Simulation summary

r2SCAN+rVV10 predicts that CaLa₂CoBi [#123] has a minimum lanthanum–cobalt bond distance d_min of 2.54 Å, a minimum calcium–cobalt bond distance d_min of 2.78 Å and a minimum calcium–bismuth bond distance d_min of 3.59 Å. r2SCAN+U gives CoIrO₄ [#65] a minimum iridium–oxygen bond distance d_min of 1.85 Å and a minimum cobalt–oxygen bond distance d_min of 1.99 Å.